- Zr3SnO8 (space group P-43m): HSE06 calculated widest gap in the density of states around E_F 5.822 eV, calculated highest occupied to lowest unoccupied eigenvalue gap 5.822 eV
- Al3 Ge2 O14 Sb1 Sr3 (space group P321), substitutional Na impurity at the Sr site, 1 out of 6: RS-DDH (remark: doubtful: differences from other cells or methods may come from unequal k-meshes, smearings or other settings) calculated widest gap in the density of states around E_F 5.007 eV, calculated highest occupied to lowest unoccupied eigenvalue gap 1.513 eV
- Cd1 In2 O4 (space group I41/amd), substitutional Co impurity at the Cd site, 1 out of 4: r2SCAN calculated widest gap in the density of states around E_F 0.892 eV, calculated highest occupied to lowest unoccupied eigenvalue gap 0.076 eV
- BaH2O7Cl2 (space group C2/c): LDA calculated widest gap in the density of states around E_F 5.230 eV, calculated highest occupied to lowest unoccupied eigenvalue gap 5.230 eV
- Mn2 S4 Sn1 (space group Cmmm), substitutional Br impurity at the S site (5-fold site), 1 out of 16: HSE06 calculated widest gap in the density of states around E_F 1.215 eV, calculated highest occupied to lowest unoccupied eigenvalue gap 0.000 eV
- Au4 S3 Tl2 (space group Pmmn), neutral S interstitial, 36 atoms per supercell: SCAN0 calculated widest gap in the density of states around E_F 2.581 eV, calculated highest occupied to lowest unoccupied eigenvalue gap 2.581 eV; vs measured: undoped Au4 S3 Tl2 (phase not stated): band gap = 1.63 eV (direct)
- Al3 As3 In4 P4 (space group P1): r²SCAN+D3(BJ) calculated widest gap in the density of states around E_F 1.458 eV, calculated highest occupied to lowest unoccupied eigenvalue gap 1.458 eV
- La3NiInS7 (space group P63): HSEsol (remark: not the ground state) calculated widest gap in the density of states around E_F 2.568 eV, calculated highest occupied to lowest unoccupied eigenvalue gap 2.568 eV, maximum spin magnetic moment on a single atom 1.532 μ_B
- c-Zr3N4 (space group I-43d): rSCAN calculated widest gap in the density of states around E_F 0.989 eV, calculated highest occupied to lowest unoccupied eigenvalue gap 0.989 eV; vs measured: band gap = 1.6 eV (cubic Th3P4 type, direct; spectroscopy combined with theory, soft X-ray spectroscopy)
- Cd2HgSTe2 (space group I-4m2), neutral Cd-on-Te antisite, 30-atom cell: HSE06 calculated widest gap in the density of states around E_F 0.605 eV, calculated highest occupied to lowest unoccupied eigenvalue gap 0.589 eV
- Be1 Se4 Zn3 (space group P-43m), substitutional Ga impurity at the Zn site, 1 out of 12: PBEsol calculated widest gap in the density of states around E_F 1.431 eV, calculated highest occupied to lowest unoccupied eigenvalue gap 0.000 eV
- Ag2 Br6 Ge1 Sn1 (space group R3), substitutional S impurity at the Br site (site 1 of 2), 1 out of 18: HSE06 calculated widest gap in the density of states around E_F 2.092 eV, calculated highest occupied to lowest unoccupied eigenvalue gap 0.000 eV
- Cs1 H4 K1 Pd1 (space group I-4m2): MS1 calculated widest gap in the density of states around E_F 2.795 eV, calculated highest occupied to lowest unoccupied eigenvalue gap 2.795 eV
- Hg1 Na1 Se1 (space group C2/m): DD-r²SCANH calculated widest gap in the density of states around E_F 2.530 eV, calculated highest occupied to lowest unoccupied eigenvalue gap 2.530 eV
- Ca2 O4 Sn1 (space group Pbam), substitutional Pd impurity at the Sn site, 1 out of 4: CAM-B3LYP calculated widest gap in the density of states around E_F 6.436 eV, calculated highest occupied to lowest unoccupied eigenvalue gap 6.436 eV; vs measured: undoped Ca2 O4 Sn1 (Pbam): band gap = 5.05 eV
- Cs4 O4 Rh1 (space group C2/m): HSE06 calculated widest gap in the density of states around E_F 2.389 eV, calculated highest occupied to lowest unoccupied eigenvalue gap 2.389 eV, maximum spin magnetic moment on a single atom 1.534 μ_B